DFT results

formula; symmetry; method; remark; E_mix (ref. SrCuAs and BaCuAs, both P-6m2) [meV per atom]
As3BaCu3Sr2; R32; rev-vdW-DF2; doubtful: it includes the strain energy of another functional's geometry; 9.949